Computed values

[rSCAN] antiperovskite TlTi3C: density of states N(E) averaged over approximately E_F ± 0.4 eV = 0.746 states/eV per atom
[MGGAC] tetragonal PtTi2Si2 (P4/mbm), (1 0 0) facet, d_slab = 6.2 Å (remark: doubtful: the gap is so narrow that the bands may be crossed or inverted): calculated minimum vertical band gap = 0.038 eV
[DFT-HSE06] orthorhombic GaAuNi2 (Pmma), (1 0 0) facet, d_slab = 8.9 Å: density of states N(E) averaged over approximately E_F ± 0.2 eV = 0.385 states/eV per atom
[DFT-r2SCAN] trigonal Al5Ga (P-3m1), Al_Ga^{0}, 24 atoms/cell: density of states N(E) averaged over approximately E_F ± 0.4 eV = 0.378 states/eV per atom
[DFT-HSE06] tetragonal AuPd8 (I4/mmm), (1 0 0) facet, d_slab = 4.1 Å (remark: doubtful: it includes the strain energy of another functional's geometry): surface energy σ = 1.52 J m⁻²
[PBEsol+DMFT] orthorhombic Nb2TaGe6 (C222), (0 0 1) facet, d_slab = 6.7 Å: highest long-lived on-site d-electron moment in the paramagnetic (PM) phase = 0.232 Bohr magnetons, maximum instantaneous local moment of a d shell = 1.766 Bohr magnetons, quasiparticle mass renormalization = 1.079
[DFT-r2SCAN] Sn2GeSi5 (P3m1), neutral Si interstitial, 64-atom cell: largest host-atom relaxation distance = 1.978 Å
[DFT (LDA)] hexagonal Zn3Se2Te (P63mc), (10-10) facet, d_slab = 3.5 Å: electron affinity = 3.33 eV
[vdW-DF-cx] monoclinic Sn3MoHfSe10 (Cm), atomically thin sheet, number of layers: 2: density of states N(E) averaged over approximately E_F ± 0.2 eV = 0.303 states/eV per atom
[DFT-r2SCAN] monoclinic Hf3GeO8 (P2/m), H_i^{0}, 24-atom cell, μ_i = μ_i(pure element): formation energy = 1.58 eV
[r2SCAN+D3(BJ)] trigonal AlGaTeSe (P3m1), Va_Se^{0} (site 1 of 4), 48 atoms/cell: average outward breathing displacement of the defect's nearest neighbours = -0.040 Å, largest host-atom relaxation distance = 0.741 Å
[DFT-r2SCAN] orthorhombic RuB2, Ga_B, on 1 of 16 sublattice sites (remark: doubtful: two programs disagree under PBEsol): average bond length at the dopant site (3 nearest neighbors) = 2.120 Å
[PET-OMat-S (machine-learned potential)] La4PdAg3 (P4/mmm): lowest zone-center optical phonon frequency (negative if imaginary) = 21.31 1/cm
[DFT-PBEsol] tetragonal Ga2Pt4Sr (P42/mnm), (0 0 1) facet, d_slab = 8.0 Å: E_vac − E_F = 4.28 eV
[DFT-HSE06] tetragonal ScYN2 (I41/amd), (0 0 1) facet, d_slab = 11.6 Å: electron affinity = 2.65 eV
[DFT-r2SCAN] tetragonal Sc5YN6 (P4/mmm), Va_Sc^{0} (site 2 of 3), 48 atoms/cell: average outward breathing displacement of the defect's nearest neighbours = 0.133 Å, largest host-atom relaxation distance = 0.137 Å